CaCuSb (P63/mmc), Se substituting for Sb, 1 in 8 by PBEsol → lattice parameter a 4.392 Å, c-axis length 7.991 Å, average distance from the impurity site to the 3 nearest atoms 2.499 Å, per-atom volume change ΔV/V0 -1.565 %
Sc3Zn4Al2 (C2/m, no. 12) by OFR2 → calculated E_gap 0.0 eV
CaO (P63/mmc), (10-11) surface, 8.3 Å film by SCAN → conduction band minimum below the vacuum level 2.8 eV; vs measured: CaO (Fm-3m): electron affinity = 1 eV
SrMg4Y3 (P4/mmm, no. 123), Ag incorporated on the Mg sublattice, 1 of 16 replaced by r²SCAN+SOC → electronic DOS in a window of about ±0.4 eV centered on the Fermi energy 0.902 states/eV per atom
YMnC2 (P63/mmc) by r²SCAN (remark: doubtful: it includes the strain energy of another functional's geometry) → E_f -0.4 eV per atom
ordered SnMoS2.5Se1.5 (Cm, no. 8), two-dimensional structure, 2-layer slab by HSE06+D3 → average nearest-neighbor distance 2.445 Å, z_max − z_min of the atomic positions 10.53 Å, average interlayer spacing 6.417 Å
Y2NiPd7P4 (C2, no. 5), middle dopant–dopant configuration by r²SCAN+SOC (remark: doubtful: it includes the strain energy of another functional's geometry) → pair interaction energy (negative = attractive) 0.097 eV
Hf3Zr3CoSb2 (P-62m, no. 189), neutral Sb vacancy, vs. pure elements, 27 atoms/cell by PBEsol → energy of formation 4.3 eV